First-principles data

* ZrSe₃ (001)/IrF₃ (01-12) interface: r²SCAN+rVV10 with HSE06 band edges valence band offset (film relative to the substrate) 0.0339 eV, conduction band offset (film relative to the substrate) -2.25 eV
* LaOCl (001)/NaYS₂ (10-14) interface: r²SCAN+rVV10 with HSE06 band edges valence band offset (film relative to the substrate) -1.79 eV, conduction band offset (film relative to the substrate) 0.627 eV